Simulation summary

At the DD-RSH-CAM level, the Li interstitial (Li_i) in c-BN (remark: a lower state may be missing; this method missed its lab check) shows an upper limit of the stable charge-state range of 1 e and a minimum stable charge state of 0.00 e.
According to rev-vdW-DF2, bulk solid Mg(C5H5)2 (molecular crystal, space group P21/c, 2 formula units per primitive cell, hypothetical packing copied from the Fe analogue) (remark: this method missed its lab check on differences between like compounds; melting and decomposition are ignored; this method overstates metal-organics' vapor pressures, on average over tenfold; a very soft mode may overstate the entropy and pressure; this functional's sublimation energies depend on the pseudopotentials) has a log₁₀[p_vap(0 °C)/Pa] of -0.5, a log₁₀[p_vap(25 °C)/Pa] of 0.7, a log₁₀[p_vap(50 °C)/Pa] of 1.8, a log₁₀[p_vap(100 °C)/Pa] of 3.4 and a T_subl at p_sat = 1 Torr of 333 K.
At the RPBE//rev-vdW-DF2 level, the c-C5H6 adsorbate on the (10-11) facet of Ru (remark: the same calculation in rev-vdW-DF2 missed its lab check on binding energies; some starts fell apart, so it may be short-lived) shows a Gibbs free energy change on adsorption (harmonic) at 200 °C and 10 Pa of 0.25 eV, a Gibbs free energy change on adsorption (harmonic) at 300 °C and 10 Pa of 0.53 eV and a Gibbs free energy change on adsorption (harmonic) at 400 °C and 10 Pa of 0.82 eV.
At the rev-vdW-DF2 on r²SCAN+rVV10 geometries level, the reaction Hf-O + HF → Hf-F + H-O of one molecule with one Hf-O bond in amorphous Hf2Si2O5N2 (at one 1.89 Å bond picked as typical, with the attacked Hf bonded to 3 O and 2 N, and the leaving O to 1 Si and 1 Hf at an angle of 157° to the bond) (remark: not checked against measurements; a learned potential made the glass; the search is unsure in glasses with a metal) shows a pre-reactive complex energy relative to the separated reactants (free molecule and empty glass) of -0.50 eV.